- In on B's site in free-standing monolayer h-BN: dielectric-dependent range-separated hybrid r²SCAN (remark: such values missed their lab check) transition level above valence band (0/-1) 4.23 eV, transition level relative to the vacuum level (0/-1) -3.62 eV
- amorphous SiO<sub>2</sub> with 4.1 OH/nm², reaction O-[C3H9Si]* + HfI4 → O-HfI3* + [C3H9Si]I at a full inhibitor layer of (dimethylamino)trimethylsilane (bound by SiMe3(NMe2) + H* → SiC3H9* + C2H7N; 2.8 per nm²), 1.45 nm² cell, gas at 10 Pa: transition-state theory on r²SCAN+rVV10 (remark: not checked against measurements; one patch of a glass that a learned potential made; the slab has a lower form; with estimated vibrations) log10 of the prefactor of the reaction from the adsorbed state in s⁻¹ (250 °C) 13.0, log10 of the rate constant of the reaction from the adsorbed state in s⁻¹ (250 °C) -5.7
- a-Al<sub>2</sub>SiO<sub>5</sub>, reaction Al-O + H2O → Al-OH + H-O of one molecule with one Al-O bond, at one 1.7 Å bond picked for a low transition state and for a low product, with the attacked Al bonded to 4 O, and the leaving O to 2 Al at an angle of 126° to the bond: PBE0-D3(BJ) on r²SCAN+rVV10 geometries (remark: the same calculation in r2SCAN+rVV10 missed its lab check on reaction energies; a learned potential made the glass; other bonds change too; the search is unsure in glasses with a metal; the attacked bond doesn't fully break) reaction energy (from the free gas and the empty glass, negative if favourable) -1.74 eV
- gas-phase dissociative ionization e⁻ + SiMe3(CH2Ph) → SiMe2(CH2Ph)⁺ (rearranged) + CH3 + 2 e⁻: r²SCAN-D4//ωB97X-D3(BJ) (remark: not checked against measurements) thermochemical threshold energy at 0 K 9.47 eV
- otherwise clean (10-10) surface of β-Si<sub>3</sub>N<sub>4</sub> at an adsorbed HCl coverage of 4.5 nm⁻², reaction HCl(g) → HCl(surface, split or whole), 1.32 nm² cell: RPA@PBEsol//r²SCAN+rVV10 (remark: not checked against measurements; a rebuilt layer, which a real surface needn't reach) mean reaction energy (from zero up to this coverage) -3.69 eV
- the C11b MoSi2(110) / 11.3 Cl atoms per nm² / C11b MoSi2(110) junction, listed from the bottom up, close-packed rows parallel: PBEsol + Landauer transport (remark: the same calculation in r2SCAN missed its lab check on sharp joins of pure metals; an idealized interface; sensitive to the cell, as the crystal has few channels) specific resistance 80.6 fΩ m², mean electron reflection probability 90.7 %, Landauer conductance per area 0.01126 ×10¹⁵ S/m²
- the gas-phase dissociative ionization e⁻ + Ti(iPr)Cl3 → Ti(iPr)Cl2⁺ + Cl + 2 e⁻: ωB97M-V//ωB97X-D3(BJ) (remark: not checked against measurements) thermochemical threshold energy at 0 K 11.67 eV
- anatase TiO2 with 1 Sr for Ti and 2 Ta for Ti in 16 formula units, lowest arrangement found, stress-free, space group C2, the ideal anatase cell's axes a ≤ b: LDA (remark: the same calculation in PBEsol on the r2SCAN+rVV10 structure missed its lab check) optical permittivity along a 6.31, optical permittivity along b 6.31, optical permittivity along c 5.70
- wet chemical oxidation of the Ge-Si bond in SiGe (cluster model Ge(SiH<sub>3</sub>)(OH)<sub>2</sub>-SiH<sub>3</sub>) by aqueous H<sub>2</sub>O<sub>2</sub>, 3 further explicit waters, etchant at 1 mol/L, an alternative to the lowest path found, multistep oxidation: ωB97M-V/SMD//B3LYP-D4 (remark: this method missed its lab check; ωB97M-V's barriers for Ge and SiGe are far above those from measured etch rates) Gibbs energy barrier at 25 °C (largest rise from the reactants or any minimum reached first) 92.1 kJ/mol
- pair of neutral S and Mo atoms in vacuum, lowest electronic state found, relative to the separate atoms: scalar-relativistic ωB97M-V (remark: not checked against measurements) interaction energy (0.5 Å apart) 1245.7 eV, interaction energy (0.6 Å apart) 716.8 eV, interaction energy (0.7 Å apart) 441.2 eV, interaction energy (0.8 Å apart) 279.1 eV, interaction energy (0.9 Å apart) 176.1 eV, interaction energy (1 Å apart) 109.8 eV
- AlN [P63mc], Si on Al's site at the threading mixed (a+c) dislocation, Burgers vector 1/3⟨11-23⟩, line along [0001], glide plane (1-100), lowest core structure found, one defect per 10.0 Å of line: r²SCAN (remark: this method missed its lab check in Si; may not be converged with the cell's size) binding energy to the dislocation (positive if they attract, Fermi level 0.9 eV above the valence band) 0.64 eV, binding energy to the dislocation (positive if they attract, Fermi level 3.58 eV above the valence band) 1.89 eV
- reduced-density amorphous InGaZnO<sub>4</sub> (ρ = 5.24 g cm⁻³), O atom (bonded to 2 In and 2 Zn; 3.56 Å from the defect) at an O vacancy (charge +2; the missing O was bonded to 1 In, 1 Ga and 1 Zn; nearest metals In at 2.2 Å, Zn at 2.2 Å, Ga at 2.8 Å, Zn at 3.1 Å and In at 3.5 Å): HSE06 on r²SCAN geometries (remark: such values missed their lab check; a learned potential made the glass; includes a lasting rearrangement of the glass) quadrupole coupling C_Q of ¹⁷O -3.40 MHz
- amorphous oxide with a metal composition of In:Ga:Zn = 3:2:1, O atom (bonded to 2 In and 2 Ga; 2.61 Å from the defect) at interstitial H (charge -1; as a hydroxyl; nearest metals Zn at 2.3 Å, Ga at 2.5 Å, In at 2.7 Å, In at 2.7 Å and In at 2.7 Å): r²SCAN (remark: not checked against measurements; a learned potential made the glass; it may ionize in a larger cell; metals trap two of the electrons, and in HSE06 such forms are almost never as stable as charge +1; includes a lasting rearrangement of the glass; without the cell's charged background, about 0.2 eV higher per unit of positive charge; with the core hole its sign may differ) initial-state O 1s binding-energy shift (relative to its element's mean in the defect-free film) 0.01 eV, initial-state O 1s binding-energy shift (relative to the same atom without the defect) -0.18 eV
- amorphous oxide with a metal composition of In:Ga:Zn = 1:1:2, Ga atom (neighbours O at 1.85, 1.87 and 1.88 Å; H at 1.61 Å; nearest metal Zn at 2.85 Å; 1.61 Å from the defect) at an O vacancy holding one H (charge -1; as H on metal; the missing O was bonded to 1 Ga and 2 Zn; nearest metals Zn at 1.6 Å, Zn at 1.9 Å, Ga at 2.0 Å, Zn at 2.9 Å and Ga at 3.3 Å): LAK on r²SCAN geometries (remark: such values missed their lab check; a learned potential made the glass; it may ionize in a larger cell; metals trap two of the electrons, and in HSE06 such forms are almost never as stable as charge +1) quadrupole coupling C_Q of ⁷¹Ga -3.8 MHz, field-gradient asymmetry η 0.50
- electron-impact fragmentation of GeH<sub>2</sub>(GeH<sub>3</sub>) gas into the anion GeH<sub>2</sub>⁻ and the cation GeH<sub>3</sub>⁺: PBE0-D3(BJ)//ωB97X-D3(BJ) (remark: not checked against measurements) thermochemical threshold energy at 0 K 8.87 eV
- clean Mo(110) surface, reaction Ru(tmm)(CO)3 → C7H5O3Ru* + H* (by C-H scission; Ru(tmm)(CO)3 = tricarbonyl(trimethylenemethane)ruthenium) at a full inhibitor layer of pyridine (bound by pyridine → C5H4N* + ½ H2; 4.6 per nm²), less one molecule per cell,, 1.54 nm² cell: r²SCAN+rVV10 (remark: not checked against measurements; the inhibitors move aside, over an unknown barrier) transition-state energy (relative to the separated reactants) 0.69 eV, activation barrier (from the adsorbed state) 1.28 eV, shift of the transition-state energy by the inhibitor (inhibited less uninhibited surface, each at its best site) 5.88 eV, reaction energy (from the separated reactants to the adsorbed products) -0.58 eV
- fluorinated monoclinic HfO2(-111), with 18.3 F per nm², ligand transfer F* + AlCl(CH3)2 → Cl* + AlF(CH3)2, which hands Cl to a top Hf atom (originally bonded to 5 F and 3 O; already with 1 Cl in place of as many F), 1.31 nm² cell: RPBE//r²SCAN+rVV10 (remark: not checked against measurements; the ligand ends on another atom; the starting surface has a lower form; the surface is metastable, as it has a lower form) reaction energy (from the separated reactants to the separated products) 0.24 eV, desorption energy of the gaseous product -0.53 eV
- the gas-phase reaction MoO2(acac)2 + H2 → MoO2H(acac) + Hacac, acac: acetylacetonato: transition-state theory on ωB97M(2)//PBE0-D3(BJ) (remark: not checked against measurements) log10 of the rate per molecule in s⁻¹ under 100 Pa of the co-reactant (200 °C) -12.1, log10 of the rate per molecule in s⁻¹ under 100 Pa of the co-reactant (300 °C) -9.2, log10 of the rate per molecule in s⁻¹ under 100 Pa of the co-reactant (400 °C) -7.2
- reaction Rh(s) + RhF6(g) → 2 RhF3(s): RPBE//rev-vdW-DF2 (remark: this method missed its lab check, putting depositions too far uphill) electronic reaction energy -2.43 eV, reaction free energy with each gas at 1 bar (200 °C) -1.28 eV, reaction free energy with each gas at 1 bar (300 °C) -1.06 eV, reaction free energy with each gas at 1 bar (400 °C) -0.84 eV
- the gas-phase dissociation IrH(PF3)⁻ → Ir(PF3)⁻ + H: ωB97M-V//ωB97X-D3(BJ) (remark: not checked against measurements; includes a large, rough spin-orbit shift; a ground state's spin is unsure) dissociation energy at 0 K 4.03 eV
- the gas-phase ligand exchange NbI5 + SiH3N(CH3)2 → Nb(N(CH3)2)I4 + SiH3I: ωB97X-D3(BJ) Nb-N distance (new bond in the first product) 1.88 Å, Nb-N Mayer bond order (new bond in the first product) 1.33, Hirshfeld charge on the Nb in the first product 0.56 e, Si-I distance (new bond in the second product) 2.42 Å, Si-I Mayer bond order (new bond in the second product) 1.14, Hirshfeld charge on the Si in the second product 0.28 e
- polar Pca2₁ phase of HfO<sub>2</sub> with 25 cat.% Zr, stress-free, one quasi-random Hf24Zr8O64 cell, uniform polarization reversal through the tetragonal structure: r²SCAN+rVV10 (remark: not checked against measurements) switching barrier 73.5 meV per formula unit, energy of the reversed state relative to the start, with the dopants left in place -0.1 meV per formula unit, spontaneous polarization (half the charge switched along c) 53.8 μC/cm²
- the Σ3 (112)[1-10] symmetric tilt grain boundary in fcc Ir: RPBE (remark: not checked against measurements) work of separation 4.06 J/m²
- amorphous In-Ga-Zn oxide (In:Ga:Zn = 1:3:2), H atom (neighbours Ga at 1.55 Å (which has 3 O); nearest O at 2.58 and 2.84 Å) at an O vacancy holding one H (charge 0; as H on metal; the missing O was bonded to 3 Ga; nearest metals Ga at 1.7 Å, Ga at 2.0 Å, Ga at 2.1 Å, Ga at 3.4 Å and Ga at 3.6 Å): r²SCAN (remark: a learned potential made the glass; this form is never the stable one in HSE06) net s spin on the atom (in its PAW sphere) 0.017 electrons
- gas-phase dissociative ionization e⁻ + La(OMe) → La + OCH3⁺ (rearranged) + 2 e⁻: B2GP-PLYP-D3(BJ)//ωB97X-D3(BJ) (remark: not checked against measurements; spin-contaminated; an atom's spin-orbit lowering may be too small) thermochemical threshold energy at 0 K 12.21 eV
- amorphous TiO<sub>2</sub> with 4.1 OH/nm², reaction pyridine → C5H5N(H)* (in which the surface's O-H bond parts, with what it took from the surface in brackets), 1.46 nm² cell, gas at 10 Pa: transition-state theory on rev-vdW-DF2//r²SCAN+rVV10 (remark: this method missed its lab check on sticking probabilities; no saddle was found; one patch of a glass that a learned potential made) log10 of the forward rate per site in s⁻¹, ignoring the reverse reaction (250 °C) 4.4
- free-standing monolayer GaSe: G0W0 from r²SCAN calculated band gap 3.68 eV
- acetylacetone (enol) adsorbed on 4H-SiC(0001), with one H on each top Si atom, coverage 1.02 per nm², intact: HSE06-D3//r²SCAN+rVV10 (remark: not checked against measurements) adsorption energy (negative if bound) -0.51 eV
- HfZrO4 [Pc], Ge on Hf's site, polar orthorhombic phase, Hf and Zr in alternate (001) planes, charge -1, spin 1/2, about C1 symmetry, nucleus: Hf with 7 O at 2.07 to 2.26 Å, 3.49 Å from the atom with the most spin: DD-PBE0 on HSE06 geometries (remark: this charge is never the stable one) net spin on the atom (in its Voronoi cell) 0.007 electrons
- decomposition of surface-bound cyclo[CH(SiH<sub>3</sub>)CHCHCHCH] to surface cyclopentadienyl and surface SiH<sub>3</sub> on CoSi<sub>2</sub>(111) terminated by Si: harmonic transition-state theory on RPBE//rev-vdW-DF2 log10 of the backward rate constant in s⁻¹ (300 °C, per site at unit coverages) -0.8, log10 of the reaction probability per collision from the gas (300 °C) -17.3
- pair of neutral Li and V atoms in vacuum, lowest electronic state found, relative to the separate atoms: scalar-relativistic ωB97M-V (remark: not checked against measurements) interaction energy (1.3 Å apart) 5.225 eV, interaction energy (1.4 Å apart) 3.760 eV, interaction energy (1.5 Å apart) 2.466 eV, interaction energy (1.6 Å apart) 1.513 eV, interaction energy (1.8 Å apart) 0.238 eV, interaction energy (2 Å apart) -0.503 eV
- pristine β-Ga<sub>2</sub>O<sub>3</sub>(010), Cl atom (bonded to 2 Ga of the surface) of the adsorbed product of the step HfCl4 → HfCl3* + Cl*, coverage 0.73 per nm²: r²SCAN on r²SCAN+rVV10 geometries (remark: the surface is metastable, as it has a lower form; the product may have lower forms) Bader charge of Cl (ground state) -0.55 e, Bader charge of Cl (with the core hole, counting its charge) 0.09 e, adsorbate's gain of Bader electrons with the core hole (which overstates the charge transfer) 0.31